We ran r2SCAN on ZrPdSi [Pnma] and found that its majority-minus-minority spin polarisation of the current is 0.00 %, its min. plasma freq. over all directions is 0.95 eV, its maximum directional plasma frequency ω_p,max is 1.24 eV, its product of bulk resistivity and electron mean free path is 150.5 10⁻¹⁶ Ω m², its ρλ along the best axis is 114.7 10⁻¹⁶ Ω m² and its resistivity times electron mean free path along the axis where the product is largest is 188.7 10⁻¹⁶ Ω m².